{"compound": "Pt5Rh2Al7", "space_group": "Cmmm, #65", "method": "PET-OMat-S (machine-learned potential)", "Hill shear modulus [GPa]": 56.47, "aggregate Young's modulus Y (VRH) [GPa]": 153.9, "Poisson's ratio (Hill)": 0.363, "longitudinal wave velocity of the polycrystalline aggregate [km/s]": 4.812, "S-wave velocity of the polycrystalline material [km/s]": 2.233, "Debye characteristic temperature from elastic data [K]": 308.1}